compound, case, theory, remark, result
gaseous TiOI⁺, "singlet, cation of: iodooxotitanium", ωB97X-D3(BJ), -, net atomic charge of titanium in the Hirshfeld scheme 1.08 e; net atomic charge of oxygen in the Hirshfeld scheme -0.23 e; net atomic charge of iodine in the Hirshfeld scheme 0.15 e
gaseous TiCpCl3⁻, "doublet, anion of: trichloro(cyclopentadienyl)titanium", ωB97X-D3(BJ), -, net atomic charge of titanium in the Hirshfeld scheme 0.25 e; charge on the Cp moiety from Hirshfeld population analysis -0.22 e; charge on each chlorine atom by Hirshfeld partitioning -0.34 e; Hirshfeld atomic spin population of titanium 0.86; Hirshfeld spin density on the cyclopentadienyl ligand 0.04; Hirshfeld atomic spin population of each Cl 0.03
gaseous TiMe4, name: tetramethyltitanium, ωB97X-D3(BJ), -, net atomic charge of titanium in the Hirshfeld scheme 0.56 e; Hirshfeld charge per methyl ligand -0.14 e
gaseous TiCp(OMe)3⁺, "doublet, cation of: (cyclopentadienyl)trimethoxotitanium", ωB97X-D3(BJ), -, "net atomic charge of titanium in the Hirshfeld scheme 0.62 e; charge on the Cp moiety from Hirshfeld population analysis 0.52 e; q_min (Hirshfeld, one OMe ligand) -0.05 e; max q_Hirshfeld(OMe ligand) -0.04 e; Hirshfeld atomic spin population of titanium -0.01; Hirshfeld spin density on the cyclopentadienyl ligand 0.89"
gaseous TiOF2, name: difluorooxotitanium, ωB97X-D3(BJ), -, net atomic charge of titanium in the Hirshfeld scheme 0.93 e; net atomic charge of oxygen in the Hirshfeld scheme -0.38 e; charge on each fluorine atom by Hirshfeld partitioning -0.28 e
gaseous TiF4(py)⁻, "doublet, in loosely held pieces, anion of: tetrafluoro(pyridine)titanium", ωB97X-D3(BJ), -, net atomic charge of titanium in the Hirshfeld scheme 0.49 e; minimum Hirshfeld charge on a single F atom -0.35 e; maximum F partial atomic charge (Hirshfeld) -0.33 e; Hirshfeld atomic spin population of titanium 0.91; Hirshfeld atomic spin population of each F 0.02
gaseous TiF4(OH2), name: aquatetrafluorotitanium, ωB97X-D3(BJ), -, net atomic charge of titanium in the Hirshfeld scheme 0.72 e; minimum Hirshfeld charge on a single F atom -0.24 e; maximum F partial atomic charge (Hirshfeld) -0.22 e; Hirshfeld charge on the aqua ligand 0.22 e
gaseous TiCl2Br⁻, "triplet, anion of: bromodichlorotitanium", ωB97X-D3(BJ), -, net atomic charge of titanium in the Hirshfeld scheme 0.15 e; minimum Hirshfeld charge on a single Cl atom -0.39 e; maximum Cl partial atomic charge (Hirshfeld) -0.36 e; net atomic charge of bromine in the Hirshfeld scheme -0.40 e; Hirshfeld atomic spin population of titanium 1.88; lowest Hirshfeld atomic spin density among the Cl atoms 0.02
gaseous TiMeF2⁻, "triplet, anion of: difluoro(methyl)titanium", ωB97X-D3(BJ), a ground state's spin is unsure, net atomic charge of titanium in the Hirshfeld scheme 0.18 e; total Hirshfeld charge of the methyl group -0.41 e; charge on each fluorine atom by Hirshfeld partitioning -0.38 e; Hirshfeld atomic spin population of titanium 1.89; CH3 spin population (Hirshfeld) 0.08; Hirshfeld atomic spin population of each F 0.01
gaseous Ti(OiPr)3⁻, "singlet, anion of: triisopropoxotitanium", ωB97X-D3(BJ), -, net atomic charge of titanium in the Hirshfeld scheme 0.14 e; least positive Hirshfeld charge on one isopropoxo ligand -0.38 e; most positive Hirshfeld charge on one isopropoxo ligand -0.37 e
gaseous TiF4(OH2)⁺, "doublet, in loosely held pieces, cation of: aquatetrafluorotitanium", ωB97X-D3(BJ), DFT may falsely share the charge between the ion's pieces, net atomic charge of titanium in the Hirshfeld scheme 0.95 e; minimum Hirshfeld charge on a single F atom -0.15 e; maximum F partial atomic charge (Hirshfeld) -0.13 e; Hirshfeld atomic spin population of titanium 0.00; Hirshfeld atomic spin population of each F 0.00
gaseous Ti(MeCp)Cl3, name: trichloro(methylcyclopentadienyl)titanium, ωB97X-D3(BJ), -, net atomic charge of titanium in the Hirshfeld scheme 0.35 e; Hirshfeld charge of the methylcyclopentadienyl group 0.19 e; charge on each chlorine atom by Hirshfeld partitioning -0.18 e